Simulation summary

HSE06-D3(BJ)//r2SCAN+rVV10 predicts that the reaction O-ZrCl(OH)2* + H2O → O-Zr(OH)3* + HCl (co-reactant's ligand exchange; following O-H* + ZrCl4 → O-ZrCl3* + HCl and then O-ZrCl3* + H2O → O-ZrCl2(OH)* + HCl and then O-ZrCl2(OH)* + H2O → O-ZrCl(OH)2* + HCl; the grafted Zr is bonded to one O and one OH of the surface) on hydroxylated α-cristobalite SiO₂(101) (single silanols, 4.9 OH/nm²) (slab area 1.63 nm² per cell) (remark: r2SCAN+rVV10 missed its lab check on barriers; the saddle may be that of another motion) has a forward barrier from the adsorbed state of 0.83 eV, a TS energy relative to isolated reactants of 0.15 eV, a reverse barrier height measured from the adsorbed product state of 0.09 eV and an overall activation energy (maximum energy increase from any state to any later state, including desorption) of 1.11 eV.

PBEsol ΔSCF on r2SCAN+rVV10 geometries gives a C atom (bonded to H, 2 C and Ru; C-C 1.42 to 1.43 Å, C-Ru 2.30 Å; one of 5 alike) of intact adsorbed RuCp2 on bare RuAl(110) surface (at a coverage of 1.00/nm²) (remark: not checked against measurements; partly dissociated, with a bond stretched by over 18%; at best metastable, as a reacted form is lower) an EB(C 1s) + Φ(adsorbate-free surface) − EB(C 1s, C bonded to H, 2 C and Ru in RuCp2 gas) of -0.73 eV.

r2SCAN+rVV10//rev-vdW-DF2 gives the reaction Ru(hfac)2(CO)2* → Ru(CF3C(O)CC(CF3)O)(hfac)(CO)2* + H* on Ru(0001) precovered with 12.6 Si per nm² (1.59 nm² cell, hfac: hexafluoroacetylacetonate) (remark: the same calculation in rev-vdW-DF2 missed its lab check on clean surfaces' barriers; the layer has a lower arrangement that the search missed; the layer rearranges into a lower form than its reference; the search may have missed a lower arrangement of the layer; the clean surface was searched harder than the layer) a ΔEa,app (covered − clean), with gas-phase reference states of 1.94 eV.

r2SCAN+rVV10 predicts that an N atom (in C4H12HfN2; bonded to 2 C and Hf, and to Zr of the surface; one of 2 alike) of the adsorbed product of the step Hf(NMe2)3* → Hf(NMe2)2* + NMe2* (earlier: Hf(NMe2)4 dissociates at its bond to NMe2) on bare m-ZrO₂(-111) surface (at a coverage of 0.75/nm²) (remark: the product may have lower forms) has a minimum N–C bond length of 1.45 Å, a largest bond length d(N–C) of 1.47 Å, a bonded N–Hf distance of 2.11 Å, a N–Zr bond length to the surface of 2.73 Å and a vertical position with respect to the top non-H surface atom prior to adsorption of 1.5 Å.